With DFT-r2SCAN, we obtain for a neutral Mo vacancy in MoSi2 (space group I4/mmm) (removed Mo referred to the pure element) (remark: not checked against measurements; vacancy energies converge slowly with the cell's size in this crystal) a formation energy of 4.01 eV.